First-principles data

According to rev-vdW-DF2, the reaction MoCp(CO)* → Mo(CO)* + (Cp)* on Mo(110) has a Mo-C separation at the saddle point for the dissociating bond of 3.12 angstrom, a magnitude of the imaginary vibrational wavenumber at the saddle point, slab kept rigid of 80 1/cm, a net Bader charge on the adsorbate in the activated complex of -2.13 e and a zero-point vibrational energy correction to the forward reaction barrier of 0.02 eV.